- dissociation of adsorbed SiH3N(CH3)2 into SiH2N(CH3)2* and H* on Si-terminated MoSi2(112) (tetragonal phase) bearing 4.0 N(CH3)2 per nm², lateral cell area: 1.24 nm²: harmonic transition-state theory on r2SCAN+rVV10//rev-vdW-DF2 (remark: the same calculation in rev-vdW-DF2 missed its lab check on clean surfaces' barriers; the surface itself rearranges; may be too fast, as any rise to the separated fragments isn't counted) base-10 logarithm of the forward reaction rate constant in s⁻¹ at 200 °C -0.3, base-10 logarithm of the forward reaction rate constant in s⁻¹ at 300 °C 1.6, base-10 logarithm of the forward reaction rate constant in s⁻¹ at 400 °C 3.0, log10 of the reactive uptake coefficient at 300 °C, excluding site blocking by the layer -11.6
- amorphous phase of Ga2O3, reaction Ga-O + H2S → Ga-SH + H-O of one molecule with one Ga-O bond, at one 1.79 Å bond selected for low transition-state and product energies, attacked Ga coordinated by 4 O, leaving O by 2 Ga, Ga–O–Ga angle 103°: r2SCAN on r2SCAN+rVV10 geometries (remark: not checked against measurements; a learned potential made the glass; the search is unsure in glasses with a metal) pre-reaction complex (PRC) formation energy from the free gas molecule and the empty glass host 0.43 eV